Computed values

alpha-quartz SiO2 [P3221], Mg on Si's site next to interstitial Cu, charge +2, spin 3/2, about C1 symmetry, nucleus: Cu with 3 O at 1.85 to 1.94 Å, part of the defect, 3.95 Å from the atom with the most spin by r2SCAN on HSE06 geometries (remark: not checked against measurements) -> e²Qq/h for ⁶³Cu 66.2 MHz
α-aluminum oxide, carbon replacing oxygen paired with copper in an interstitial position, charge 0, spin 1/2, about C1 symmetry, nucleus: Cu with 1 C at 1.91 Å, 5 O at 2.04 to 2.10 Å and 2 Al at 2.21 to 2.23 Å, part of the defect and with the most spin by DD-PBE0 on HSE06 geometries (remark: not checked against measurements) -> e²Qq/h for ⁶³Cu -43.9 MHz
rutile germania, copper replacing germanium, charge +1, spin 2, about C2v symmetry, nucleus: Cu with 6 O at 1.90 to 1.98 Å, part of the defect and with the most spin by DD-PBE0 on HSE06 geometries (remark: not checked against measurements; the sign means little, as η is near 1) -> e²Qq/h for ⁶³Cu -8.42 MHz
3C-SiC [F-43m], Cu on Si's site, 3C polytype, charge -1, spin 1, about C3v symmetry, nucleus: Cu with 4 C at 1.99 to 2.02 Å, part of the defect and with the most spin by r2SCAN on HSE06 geometries (remark: not checked against measurements) -> e²Qq/h for ⁶³Cu 69.5 MHz